Calculated properties

We ran GGA-PBEsol on In2AlGaS2Te2 (C2, no. 5) (remark: doubtful: the cell and its end members may not have kept one structure) and found that its mixing energy relative to InGaSTe and InAlSTe in the C2 structure is 65.81 meV atom⁻¹.